DFT results

crystal & space group & case & method & remark & result & measured \\
\hline
AlPS4 & I-4 & neutral S vacancy, 30-atom cell, from the pure elements & DFT-r2SCAN & - & formation enthalpy 1.93 eV & - \\
Ga$_2$GeTe & R3m & - & DFT (LDA) & - & V/N 25.5 A^3/atom & - \\
Fe3Sn & - & (0001) film, about 8 Å thick, with Re for the outermost Sn & DFT-PBEsol & doubtful & net magnetic moment μ 1.28 Bohr magnetons per atom & - \\
trigonal Te & - & - & DFT (LDA) & - & calculated E$_g$ (direct) 0.165 eV & band gap 0.32 eV (300 K, direct) \\